We ran HSE06-D3(BJ)//r²SCAN+rVV10 on the reaction O-H* + Ru(EtCp)2 → O-Ru(EtCp)* + EtCpH (Ru(EtCp)2 = bis(ethylcyclopentadienyl)ruthenium) at a full inhibitor layer of butylphosphonic acid (bound by BuPO3H2 + OH* → PC4H10O3* + H2O; 1.4 per nm²) on amorphous WO3 with 4.1 OH/nm² (model of the native oxide on W) (1.46 nm² cell) (remark: not checked against measurements; one patch of a glass that a learned potential made) and found that its reaction energy before product desorption, relative to the separated reactants is 0.35 eV.
We ran ωB97X-D3(BJ) on the reactant complex of the gas-phase abstraction TaBr5 + SiH3 → TaBr4 + SiH3Br (doublet) and found that its r(Ta–Br) of the scissile bond is 2.48 Å, its Mayer bond order of the reaction's scissile Ta–Br bond is 1.08, its d(Si–Br) for the bond formed by the reaction is 3.33 Å and its Mayer bond order of the Si–Br bond formed in the reaction is 0.07.
When an In atom (bonded to 6 O; to 5 O without the defect; 2.72 Å from the defect) at an O vacancy (charge +2; the missing O was bonded to 4 In; nearest metals In at 2.2 Å, In at 2.2 Å, In at 2.7 Å, In at 3.4 Å and In at 3.7 Å) in amorphous oxide with a metal composition of In:Ga:Zn = 4:1:1 is calculated with r2SCAN meta-GGA (remark: such values missed their lab check, which had only other elements; a learned potential made the glass; includes a lasting rearrangement of the glass; the sign means little, as η is near 1), the ¹¹⁵In C_Q is 328 MHz and the asymmetry parameter η of the electric field gradient tensor is 0.93.
We ran harmonic transition-state theory on RPBE//rev-vdW-DF2 on the decomposition RhCl2* → RhCl* + Cl* over MnP-structured RhSi (011), Si termination, axes b < a < c (remark: no saddle was found on the path) and found that its log10 of the reverse rate constant in s⁻¹ at 300 °C, per site at unit coverages is 7.0.
When the gas-phase reaction cyclo[C(CH2CH3)CH2CH2CH2CH2CH] → cyclo[C(CH2CH3)CHCH2CH2CHCH] + H2 is calculated with ωB97M(2)//PBE0-D3(BJ) (remark: not checked against measurements), the molar enthalpy of reaction at 298 K is 118.0 kJ/mol.
When the reaction GeH4 → GeH3* + H* on a-Al2O3 with an OH site density of 7.2 sites/nm² (1.11 nm² cell) is calculated with rev-vdW-DF2//r²SCAN+rVV10 (remark: r2SCAN+rVV10 missed its lab check on barriers; one patch of a glass that a learned potential made; the slab has a lower form), the ΔE‡ relative to the separated reactants is 1.00 eV.
When Ruddlesden-Popper Ca3Ti2O7 ((001) film at -2% biaxial strain, space group Cmc21, the ideal Ruddlesden-Popper cell's axes a ≤ b) is calculated with DFT-LDA (remark: not checked against measurements; the cell is polar, so this may be a frozen ferroelectric's response), the ionic polarization P_ion (nominal charges) is 6.8 μC/cm2.
We ran HISS + one-dimensional multiphonon theory with HSE06 coupling on N on Ga's site in wurtzite GaN (space group P63mc) (net spin 1 μB at charge -1 and 2 μB at charge -2) (remark: the spin is unsure; from an extrapolated curve; other routes probably dominate; such values missed their lab check badly, and real capture can be far faster) and found that its direct nonradiative multiphonon hole capture cross section at T = 300 K, initial charge state -2 is 4.4e-22 cm².
We ran r²SCAN with a full core hole on an O atom (of a hydroxyl; neighbours Ga at 1.85 Å (which has 4 O), Ga at 1.94 Å (5 O); H at 1.008 Å; 1.01 Å from the defect) at interstitial H (charge +1; as a hydroxyl; nearest metals Ga at 2.2 Å, Ga at 2.3 Å, Ga at 2.6 Å, Ga at 2.9 Å and Ga at 2.9 Å) in amorphous Ga2O3 (remark: such values missed their lab check; a learned potential made the glass; includes a lasting rearrangement of the glass) and found that its shift in the O K-edge absorption threshold with respect to the same atom without the defect is 1.45 eV and its change in oxygen K-edge X-ray absorption centroid energy from that of the same atom without the defect is 1.07 eV.
We ran HSE06//r²SCAN+rVV10 on hydroxylated monoclinic HfO2(001), with 7.6 bridging OH per nm², after replacing 7.6 OH per nm² by Cl (1.05 nm² cell) and found that its valence band maximum of the slab's upper half relative to vacuum is -8.32 eV and its LUMO energy of the top half of the slab with respect to the vacuum level is -2.98 eV.
When a Zn atom (bonded to 4 O; to 5 O without the defect; 2.96 Å from the defect) at an O vacancy (charge +2; the missing O was bonded to 1 In, 1 Ga and 2 Zn; nearest metals Zn at 2.2 Å, In at 2.5 Å, Ga at 2.7 Å, Zn at 3.0 Å and In at 3.5 Å) in melt-quenched amorphous InGaZnO4 (quench rate 3 K/ps) is calculated with LAK on r²SCAN geometries (remark: such values missed their lab check; a learned potential made the glass; includes a lasting rearrangement of the glass), the ⁶⁷Zn quadrupolar coupling constant C_Q is 25.3 MHz.
When CHF3/AlN(0001) with NH2 and NH3 on the top-layer Al atoms in a 3:1 ratio (coverage 1.00 per nm², intact) is calculated with RPBE-D3//r²SCAN+rVV10 (remark: not checked against measurements; the slab has an unscreened polarization field), the ΔE_ads (negative means binding) is -0.23 eV.
When a Fe interstitial in beta-silicon nitride (charge +1, spin 3/2, about S6 symmetry, nucleus: Si with 4 N at 1.72 to 1.75 Å, 2.8 Å from the atom with the most spin, mean of 6 alike) is calculated with HSE06 hybrid DFT (remark: the isotropic part lacks core polarization), the ²⁹Si Fermi contact term is -0.17 MHz and the b(²⁹Si) (A∥ = a + 2b) is -0.56 MHz.
We ran transition-state theory on CCSD(T)//ωB97M-V with Lindemann falloff on the gas-phase reaction SiI(CH3)3 → Si(CH2)(CH3)2 + HI (remark: the same calculation in ωB97M-V missed its lab check on main-group rates; the saddle lies below the separated products) and found that its log10 k (s⁻¹) at 300 °C in 100 Pa N2 is -12.9.
We ran r²SCAN + Boltzmann transport with a constant mean free path on NaIrO3 (space group Cmcm) (r2SCAN structure, axes a < c < b) (remark: this method missed its lab check; so anisotropic that a polycrystal's value can lie far from the mean; numerically unsure, as it hardly conducts in one direction) and found that its n_H(295 K) from the magnitude of the mean Hall coefficient is 2.44 ×10²² cm⁻³.
When an O atom (bonded to 1 In, 1 Ga and 1 Zn at 1.81 to 2.22 Å) in amorphous In-Ga-Zn oxide (In:Ga:Zn = 1:1:2) (defect-free, quenched sample 1) is calculated with HSE06 on r²SCAN geometries (remark: such values missed their lab check; a learned potential made the glass), the ¹⁷O quadrupolar coupling constant C_Q is 4.70 MHz.
When an F atom (in F4W; bonded to W, and to Mo of the surface; one of 3 alike) of the adsorbed product of the step WF5* → WF4* + F* (earlier: WF6 dissociates at its bond to F) on bare Mo(110) (coverage 0.89 per nm²) is calculated with RPBE ΔSCF on r²SCAN+rVV10 geometries (remark: its lab check passed, but had no case like this; the product may have lower forms), the F 1s core-level binding energy relative to E_F (calibrated against one experimental peak) is 684.81 eV.
We ran ωB97M-V//r²SCAN+rVV10 with a CCSD(T) cluster correction on the reaction H* + H* → H2(g) (recombinative desorption; both atoms leave one Ge atom) with both atoms from the first of two neighbouring top atoms that aren't dimerised (GeH-H and GeH-H) on strained Ge(001)-2x1:H (+1.5% in-plane, negative for compression) (2.64 nm² cell) (remark: r2SCAN+rVV10 missed its lab check on barriers) and found that its barrier height is 1.83 eV and its reverse barrier height with respect to the products in their adsorbed state is 0.64 eV.
We ran DD-RSH-CAM on Cd on the C site in 4H-silicon carbide (space group P63mc, hexagonal) (on the 2b site with 4 Si neighbours at a mean 1.88 Å) and found that its ε(4+/3+) − E_v is 0.65 eV, its E_c − ε(4+/3+) is 2.69 eV, its ε(3+/2+) − E_v is 1.19 eV, its E_c − ε(3+/2+) is 2.15 eV, its ε(2+/+) − E_v is 1.59 eV and its E_c − ε(2+/+) is 1.75 eV.
When Hf2Si (dihafnium silicide) (space group I4/mcm, tetragonal) (stoichiometric crystal) is calculated with RPBE + transition-state theory with r²SCAN vibrations (remark: the same calculation in r2SCAN missed its lab check on diffusion in compounds; a lower path may exist), the in-plane (basal) diffusion activation energy Q of Si at 300 °C (net atomic transport, not tracer) is 5.86 eV, the log10[D_Si (cm² s⁻¹)] for net mass transport, not tracer diffusion, at 100 °C, ⊥ c is -78.5, the log10[D_Si (cm² s⁻¹)] for net mass transport, not tracer diffusion, at 300 °C, ⊥ c is -50.9 and the log10[D_Si (cm² s⁻¹)] for net mass transport, not tracer diffusion, at 400 °C, ⊥ c is -43.2.
When the gas-phase reaction [GeCl2]2 → 2 GeCl2 is calculated with a collision-limit estimate on PBE0-D3(BJ) (remark: not checked against measurements), the log10 of the upper-bound first-order rate constant (s⁻¹) in the high-pressure limit at 200 °C is 9.4, the log10 of the upper-bound first-order rate constant (s⁻¹) in the high-pressure limit at 300 °C is 10.9 and the log10 of the upper-bound first-order rate constant (s⁻¹) in the high-pressure limit at 400 °C is 12.0.
We ran r²SCAN with HSE06 band edges on a H interstitial in Pb2ZrTiO6 (PZT 50/50) (space group R3m, rhombohedral) (with the pure elements as reservoirs) (remark: a lower state may be missing; not checked against measurements) and found that its formation energy (E_F = E_g/2) is 0.01 eV and its favoured charge state with the Fermi energy at the middle of the band gap is 1 e.
When a H interstitial in Pd2Si (palladium silicide) (space group P-62m, hexagonal) (most stable site, H next to 4 Pd) is calculated with r2SCAN meta-GGA, the net Bader charge of hydrogen is -0.07 e and the H Bader volume is 3.0 Å^3.
When the gas-phase ion-pair formation e⁻ + GeF4(NMe3) → GeF3(NMe3)⁺ + F⁻ + e⁻ is calculated with B2GP-PLYP-D3(BJ)//ωB97X-D3(BJ) (remark: not checked against measurements), the reaction threshold energy from thermochemistry at 0 K is 8.16 eV.
We ran DFT (PBEsol) on a Mn interstitial in cubic indium oxide (in the lowest form on its migration path) (remark: the supercell may bias an open shell's anisotropy; not checked against measurements) and found that its P_min (q = +2, E_F at VBM), lowest principal value of the elastic dipole tensor P_ij (P > 0 for expansion) is 9.4 eV, its intermediate principal double-force moment of the defect (elastic dipole, positive = expansive), charge +2, Fermi level at the top of the valence band is 9.4 eV and its elastic dipole tensor, max. principal value (q = +2, E_F at VBM, > 0 for expansion) is 13.0 eV.
We ran LAK on r²SCAN geometries on an O atom (bonded to 3 In and 1 Zn at 2.01 to 2.23 Å) in amorphous oxide with a metal composition of In:Ga:Zn = 2:1:1 (defect-free, quenched sample 7) (remark: such values missed their lab check; a learned potential made the glass) and found that its ¹⁷O quadrupolar coupling constant C_Q is -1.68 MHz.
We ran transition-state theory with Eckart tunneling on ωB97M-V//ωB97X-D3(BJ) on the gas-phase reaction MoOCl4 + SiH3OH → MoO(OSiH3)Cl3 + HCl (second reactant: a molecular model of a lone silanol, in its smallest model; surface modeled: silica) (remark: not checked against measurements) and found that its log10 k_HPL at 100 °C (k in cm³/molecule/s) is -16.7, its log10 k_HPL at 200 °C (k in cm³/molecule/s) is -16.3, its log10 k_HPL at 300 °C (k in cm³/molecule/s) is -16.0 and its log10 k_HPL at 400 °C (k in cm³/molecule/s) is -15.7.
When Nb on the Ga site in CuAu-I ordered In0.5Ga0.5As (net spin 1 μB at charge +1 and 2 μB at charge 0) is calculated with DD-r²SCAN, the ΔQ (+1/0) is 1.40 amu^½ Å and the maximum displacement of any atom between the q = +1 and q = 0 geometries is 0.05 Å.
We ran LAK on r²SCAN geometries on an O atom (neighbours Ga at 1.80 Å (which has 4 O), Ga at 1.83 Å (3 O); 2.41 Å from the defect) at an O vacancy (charge +1; the missing O was bonded to 3 Ga; nearest metals Ga at 1.8 Å, Ga at 2.1 Å, Ga at 2.6 Å, Ga at 3.1 Å and Ga at 3.1 Å) in amorphous Ga-Zn-O with Ga:Zn = 5:1 (remark: not checked against measurements; a learned potential made the glass; this form is never the stable one in HSE06) and found that its ¹⁷O isotropic hyperfine coupling constant is -70.0 MHz, its smallest-magnitude principal value of the ¹⁷O hyperfine tensor is -52.0 MHz, its intermediate-magnitude principal component of the oxygen-17 hyperfine interaction is -53.0 MHz and its principal value of A(¹⁷O) with the largest magnitude is -104 MHz.
When Nd dopant on the Al sublattice at the (10-10)-plane 180° domain wall in wurtzite AlN (the zigzag inversion boundary IDB*, charge 0, one defect per 93 Å² of wall, wall moving held flat) is calculated with r²SCAN on r²SCAN+rVV10 geometries (remark: not checked against measurements), the energy barrier for the DW to step through the point defect, easy direction of motion is 3.418 eV, the energy barrier for the domain wall to step through the defect in the harder direction is 3.471 eV, the maximum cumulative energy rise as the domain wall passes the defect, easier direction is 3.538 eV, the highest overall energy barrier for domain-wall motion past the defect in the harder direction is 3.584 eV and the intrinsic domain-wall motion barrier (no defect) for the same wall area is 3.110 eV.
We ran r²SCAN on r²SCAN+rVV10 geometries on the reaction Si-N + H2O → Si-OH + H-N of one molecule with one Si-N bond in amorphous SiBCN network in which 8% of the atoms are hydrogen (simulation cell Si28B24N54C8H10) (at one 1.72 Å bond picked as typical, with the attacked Si bonded to 3 N and 1 C, and the leaving N to 1 B and 2 Si at angles of 108° and 117° to the bond) (remark: the same calculation in r2SCAN+rVV10 missed its lab check on reaction energies; the glass is a bond-switching model; other bonds change too; this glass's gap and easiest reactions may be those of defects; the attacked bond doesn't fully break) and found that its energy of the product minus that of the free molecule plus the empty glass is 0.86 eV.
We ran CCSD(T)//ωB97X-D3(BJ) on gaseous Co(CO)2 (name: dicarbonylcobalt) (remark: a large triples correction) and found that its VIE is 7.28 eV and its adiabatic ionisation potential (AIP) is 7.15 eV.